DFT results

[HSE06] WZ gallium arsenide(11-20), 4.0 Å thick: CBM depth below vacuum = 3.44 eV [observed: GaAs (F-43m): electron affinity 4.07 eV (p-type)]